Simulation summary

Crystal	Symmetry	System	Functional	Bulk modulus [GPa]	experiment
ZnSiO3	Pnma	-	rigid-ion Morse (force field)	242	ZnSiO3 (ilmenite): bulk modulus 216 GPa (K' assumed 4, static compression XRD)
B2 MgY	-	started as CsCl type	PET-OMat-S (machine-learned potential)	40	bulk modulus 42 GPa (Voigt average from measured stiffnesses)
AuAg4	R-3m	-	EAM (force field)	110	-
B3PAsSb	P3m1	-	GGA-PBE	122	-
Al	Fm-3m	-	GGA-PBE	78	bulk modulus 76 GPa (fcc, 298 K, from elastic constants)
Hg5S3Se2	I-4m2	-	Stillinger-Weber (force field)	61	-
K4PbI6	Pbam	-	MACE-MPA-0 (machine-learned potential)	9	-
Cu2InGaO4	P-3m1	-	GGA-PBE	130	-
Ba4CaSn5O15	P4/mmm	-	MACE-MPA-0 (machine-learned potential)	137	-
InAsO4	Cmcm	-	GGA-PBE	74	-
Ta2Zr3C5	P-6m2	-	SevenNet-l3i5 (machine-learned potential)	243	-
NaSbO3	Pm-3m	-	MACE-MPA-0 (machine-learned potential)	149	-